Ni-In-Sn-Bi compound Ni4In2SnBi5 (P-42m) / LDA / theoretical E_gap 0.00 eV
silver selenide Ag5Se (P-62m), (10-10) surface plane, 13.1 Å film / GGA-PBEsol / theoretical E_gap 0.00 eV
CaAuCuGe2 (I-4m2), (100) surface, 10.6 Å film / HSE / theoretical E_gap 0.00 eV
Sc-Zr-Cu-Ga compound ScZrCu4Ga2 (P-6m2), (11-20) surface plane, 4.2 Å film / HSE / theoretical E_gap 0.00 eV
MgFe2 (P63/mmc), (10-10) surface, 12.4 Å film / HSE12 / theoretical E_gap 0.00 eV
Ta-Ru-In compound TaRu2In (P4/mmm) / GGA-PBEsol / theoretical E_gap 0.00 eV
Fe5Ir (Cmmm), (010) surface, 8.6 Å film / GGA-PBEsol / theoretical E_gap 0.00 eV
thortveitite-type Sc2Ge2O7 (C2/m), (110) surface plane, 5.1 Å film / HSE / theoretical E_gap 5.56 eV
V-Cr compound V7Cr (I4/mmm), (100) surface plane, 4.2 Å film / HSE / theoretical E_gap 0.00 eV
ZrTeSe4 (C2/m), nanosheet, 2 layers / r2SCAN+rVV10 / theoretical E_gap 1.02 eV
AuCu3-type In3Yb, (111) surface plane, 10.5 Å film / HSE / theoretical E_gap 0.00 eV
rubidium lithium chloride RbLiCl2 (Cmcm), (100) surface plane, 8.2 Å film / LDA / theoretical E_gap 4.17 eV
BaSn2Te3 (P-1) / HSE / theoretical E_gap 1.02 eV
lanthanum copper phosphide LaCu2P2, (10-11)-oriented slab, about 12 Å thick (on the ordered crystal's own axes), with Hf for the outermost La / HSE / theoretical E_gap 0.00 eV
GaIn3PSb3 (R3m), (11-20) surface plane, 6.6 Å film / HSE / theoretical E_gap 0.79 eV
nickel selenide NiSe (P-3m1), nanosheet, 1 layer / HSE / theoretical E_gap 0.00 eV